First-principles data

Crystal & Space group & measured & Functional & Remark & Result \\
\hline
Ga1 N3 Ti4 & P63/mmc, hexagonal & - & r²SCAN & - & theoretical band gap 0.00 eV \\
Mn3O2(TeO3)2 & C2/m & - & r2SCAN+U+rVV10 & the magnetic order is undecided & net magnetic moment μ 0.23 Bohr magnetons per atom \\
strontium metaborate & P21/c, monoclinic & - & r2SCAN+rVV10 & - & net magnetic moment μ 0.00 Bohr magnetons per atom \\
CdSiP2 & I-42d & density = 4 g/cm³ (chalcopyrite) & r2SCAN+rVV10 & - & crystallographic density D_x 4.00 g/cm^3; ΔE vs. competing phases -121 meV per atom; crystal binding energy relative to isolated atoms 3.60 eV/atom \\
Bi2 Li1 Na1 O6 & P-1, triclinic & - & HSE06 & - & average volume per atom 13.6 Å³ per atom \\
CuMg2ScO4 & P-3m1 & - & r²SCAN & - & crystallographic density D_x 3.76 g/cm^3; ΔE vs. competing phases 52 meV per atom; crystal binding energy relative to isolated atoms 5.57 eV/atom \\
Hf1 O3 Sn1 & R-3, rhombohedral & - & HSE06 & - & theoretical smallest valence-to-conduction band separation at the same k-point 4.11 eV \\
Al2 As4 Ba3 & C2/c, monoclinic & - & r2SCAN+rVV10 & - & average volume per atom 29.8 Å³ per atom \\